Computed values

fully NH-covered TiN(111), with NH on the N sites that continue the bulk lattice, surface Ti atom (bonded to 3 N, and to 2 O of the adsorbate; 0.9 Å above the adsorbate-free surface's top heavy atom) beside intact adsorbed RuO4, surface concentration Γ = 1.08 nm⁻² / PBEsol ΔSCF on r2SCAN+rVV10 geometries (remark: its lab check passed, but had no case like this; an idealized termination; its calibration, in a metal, may not carry over; a bond of the surface opens) / Ti 2p3/2 core-level binding energy relative to E_F (calibrated against one experimental peak) 455.49 eV
clean rutile TiO2(110) surface, surface Ti atom (bonded to 5 O, and to Cl of the adsorbate; 1.3 Å below the adsorbate-free surface's top heavy atom; one of 2 alike) beside the adsorbed product of the step Si2Cl6 → SiCl3* + SiCl3* (SiCl3 = trichlorosilyl), surface concentration Γ = 0.87 nm⁻² / PBEsol ΔSCF on r2SCAN+rVV10 geometries (remark: its lab check passed, but had no case like this; its calibration, in a metal, may not carry over; the product may have lower forms; less sure, as electrons probably drifted into a level that the hole pulls down; less sure for a transition metal in a compound) / E_B(Ti 2p3/2) (adsorbate-free surface E_vac = 0, calibrated to one experimental line) 463.20 eV